Crystal  Symmetry  System  Method  Remark  Defect formation energy [eV]
LiNbIrAl  F-43m  neutral Ir-on-Al antisite, 32-atom cell, from the pure elements  BEEF-vdW  -  3.2
CaY2In9  No. 123  neutral oxygen interstitial defect, 24 atoms per supercell, pure elements as reference  rMS-RPBEl  doubtful: it includes the strain energy of another functional's geometry  -2.0
Mg2Cd5ZnS8  Cm  neutral H interstitial, 32-atom cell, from the pure elements  HSE06 hybrid DFT  doubtful: it includes the strain energy of another functional's geometry  2.5
Ta2NbWC2  No. 156  neutral native tungsten interstitial, 24 atoms per supercell, pure elements as reference  DFT (PBEsol)  -  8.5
Cd2Zn2SeTe3  No. 6  neutral cadmium antisite on the zinc site (next to 1 Se and 3 Te), 32 atoms per supercell, pure elements as reference  DFT (PBEsol)  -  0.1
AgSn2InTe4  No. 10  neutral native silver interstitial, 32 atoms per supercell, pure elements as reference  DFT (PBEsol)  -  1.0
AuAg14Zn  No. 38  neutral silver vacancy (site 3 of 7), 32 atoms per supercell, pure elements as reference  SOGGA  doubtful: it includes the strain energy of another functional's geometry  1.2
Fr2SiCl6  Fm-3m  neutral Fr vacancy, 36-atom cell, from the pure elements  HSE06 hybrid DFT  doubtful: it includes the strain energy of another functional's geometry  6.1
Y4RuNi3  No. 123  neutral nickel vacancy (site 1 of 2), 32 atoms per supercell, pure elements as reference  DFT (PBEsol)  -  0.9
Mg2YAg  Cmcm  neutral Mg vacancy, 32-atom cell, from the pure elements  r2SCAN meta-GGA  -  1.6
Zr5P2Se4  C2/m  neutral P interstitial, 33-atom cell, from the pure elements  DFT-LDA  doubtful: it includes the strain energy of another functional's geometry  0.9
InGaAlSb3  No. 6  neutral indium vacancy (site 2 of 2), 48 atoms per supercell, pure elements as reference  DFT-LDA  doubtful: it includes the strain energy of another functional's geometry  2.1
Ga7P2As2Sb3  Cm  neutral Ga vacancy (site 6 of 7), 42-atom cell, from the pure elements  r2SCAN meta-GGA  doubtful  2.0
Y5Zn2Bi  No. 140  neutral zinc antisite on the yttrium site (14-fold site), 32 atoms per supercell, pure elements as reference  PET-OMat-S (machine-learned potential)  -  0.5
Hg2Zn3S3Se2  No. 160  neutral zinc vacancy (site 1 of 3), 40 atoms per supercell, pure elements as reference  r2SCAN meta-GGA  doubtful  2.7
Ba6Pt2Au  No. 162  neutral gold antisite on the platinum site, 27 atoms per supercell, pure elements as reference  r²SCAN+D3(BJ)  doubtful  0.6
MgZr3  No. 59  neutral magnesium vacancy, 32-atom supercell, Mg-rich conditions  r²SCAN-L  doubtful: it includes the strain energy of another functional's geometry  2.5
HfTiGe2O8  No. 44  neutral oxygen vacancy (site 2 of 4), 24 atoms per supercell, pure elements as reference  DFT (PBEsol)  -  4.2
PdAg5Sn2  P3m1  neutral Sn vacancy (next to 3 Ag, 3 Pd and 6 Sn), 32-atom cell, from the pure elements  PET-OMAD-S (machine-learned potential)  -  0.4
FeCoNi4  Pmm2  neutral Ni-on-Fe antisite, 36-atom cell, from the pure elements  MACE-MPA-0 (machine-learned potential)  -  0.1
SrMgAg5  I-4m2  neutral Ag vacancy (11-fold site), 28-atom cell, from the pure elements  HSE06 hybrid DFT  doubtful: it includes the strain energy of another functional's geometry  0.6
La2Ni3Zn5  No. 115  neutral nickel vacancy (5-fold site), 30 atoms per supercell, pure elements as reference  r2SCAN meta-GGA  -  0.7
LaAgCdP2  P3m1  neutral Cd-on-P antisite (next to 1 Ag, 3 Cd and 3 La), 30-atom cell, from the pure elements  SCAN+rVV10  doubtful: it includes the strain energy of another functional's geometry  2.9
La2YLuO6  P21/c  neutral Y vacancy, 40-atom cell, from the pure elements  r²SCAN+D3(BJ)-ATM  -  14.0